crystal & space group & theory & net magnetic moment μ [μB/atom] \\
\hline
Li5FeSi2O8 & C2 & DFT-r2SCAN & 0.31 \\